Calculated properties

## LaSbTe (space group P4/nmm)
r2SCAN+rVV10 results
formation energy per atom: -1.48 eV/atom

## BaSb₂Te₂S₂ (space group Pnma)
r2SCANh results
calculated energy gap: 1.10 eV

## Hg₂ZrCl₅ (space group I4/m)
r2SCAN+D4 results
transparency bandwidth above the lowest plasmon energy: 0.00 eV
photon-energy span of the hyperbolic band: 1.22 eV
chroma: 1
L*: 44
CIELAB red–green component: 1
b*: 0.00

## BaSi₃ (space group P2₁/m)
r2SCAN+rVV10 results
transport spin polarization (negative if minority spins dominate): 0.0 %
r.m.s. velocity on the Fermi surface: 6.18 10⁵ m/s
smallest principal value of the plasma frequency tensor: 1.66 eV
ρλ: 32.7 10⁻¹⁶ Ω m²
best-axis ρλ product: 15.2 10⁻¹⁶ Ω m²
worst-axis ρλ product: 79.6 10⁻¹⁶ Ω m²

## ZrTc₂Zn (space group Fm3̄m)
DFT (PBEsol) results
density ρ: 9.54 g/cm3
density of states at the Fermi energy: 0.91 per eV per atom

## Ru₃Rh₃Ge₈ (space group C2)
DFT-LDA results
formation energy per atom: -0.43 eV/atom

## La₃NiN (space group Pnma)
DFT (PBEsol) results
V/N: 22.6 Å3/atom

## SrGaSiH (space group P3m1)
r2SCAN+rVV10 results
density ρ: 4.19 g/cm3
signed distance to the hull of all other phases (positive above): -21 meV/atom
E_coh: 3.56 eV/atom